DFT results

## monoclinic Fe1 Hf1 Zr2 [C2/m, monoclinic]
DFT-r2SCAN results
average QTAIM atomic volume of Hf: 21.2 Å^3
average QTAIM atomic volume of Zr: 18.6 Å^3
average QTAIM atomic volume of Fe: 21.2 Å^3

## Ba2ScGeO6 [Fm-3m]
DFT-r2SCAN results
average QTAIM atomic volume of Ba: 20.8 Å^3
average QTAIM atomic volume of Sc: 8.3 Å^3
average QTAIM atomic volume of Ge: 6.2 Å^3
average QTAIM atomic volume of O: 12.6 Å^3

## monoclinic Au1 Eu1 Gd1 Te3 [P2₁/m, monoclinic]
r2SCAN+rVV10 results
average QTAIM atomic volume of Eu: 21.6 Å^3
average QTAIM atomic volume of Gd: 18.2 Å^3
average QTAIM atomic volume of Au: 24.1 Å^3
average QTAIM atomic volume of Te: 39.2 Å^3

## orthorhombic Ag5 Al2 Ga1 [Pbam, orthorhombic]
DFT-r2SCAN results
average QTAIM atomic volume of Ag: 18.4 Å^3
average QTAIM atomic volume of Ga: 16.4 Å^3
average QTAIM atomic volume of Al: 11.9 Å^3

## monoclinic Be1 Cs1 F6 Hg1 [C2, monoclinic]
DFT-r2SCAN results
average QTAIM atomic volume of Cs: 37.2 Å^3
average QTAIM atomic volume of Hg: 16.5 Å^3
average QTAIM atomic volume of Be: 1.3 Å^3
average QTAIM atomic volume of F: 16.2 Å^3

## monoclinic Ra1 Se2 Te1 [Pm, monoclinic]
r2SCAN+rVV10 results
average QTAIM atomic volume of Ra: 31.6 Å^3
average QTAIM atomic volume of Te: 34.0 Å^3
average QTAIM atomic volume of Se: 33.0 Å^3

## monoclinic Cu1 La3 Ru1 [C2/m, monoclinic]
DFT-r2SCAN results
average QTAIM atomic volume of La: 26.8 Å^3
average QTAIM atomic volume of Ru: 27.4 Å^3
average QTAIM atomic volume of Cu: 26.4 Å^3

## Li2Mn2OF6 [P-1]
r2SCAN+U results
average QTAIM atomic volume of Li: 3.0 Å^3
average QTAIM atomic volume of Mn: 7.9 Å^3
average QTAIM atomic volume of O: 12.9 Å^3
average QTAIM atomic volume of F: 13.8 Å^3

## orthorhombic caesium tetrafluorobromate [Immm, orthorhombic]
DFT-r2SCAN results
average QTAIM atomic volume of Cs: 34.9 Å^3
average QTAIM atomic volume of Br: 18.2 Å^3
average QTAIM atomic volume of F: 15.8 Å^3

## Cs2KMn3F12 [C2/c]
r2SCAN+U results
average QTAIM atomic volume of Cs: 36.7 Å^3
average QTAIM atomic volume of K: 18.5 Å^3
average QTAIM atomic volume of Mn: 7.7 Å^3
average QTAIM atomic volume of F: 15.3 Å^3

## trigonal Fr1 Ga1 O8 S2 [P3̄, trigonal]
DFT-r2SCAN results
average QTAIM atomic volume of Fr: 40.9 Å^3
average QTAIM atomic volume of Ga: 6.7 Å^3
average QTAIM atomic volume of S: 3.5 Å^3
average QTAIM atomic volume of O: 15.3 Å^3

## tetragonal ordered HgI₀.₅Br₀.₅ [I4mm, tetragonal]
r2SCAN+rVV10 results
average QTAIM atomic volume of Hg: 28.3 Å^3
average QTAIM atomic volume of I: 39.9 Å^3
average QTAIM atomic volume of Br: 34.0 Å^3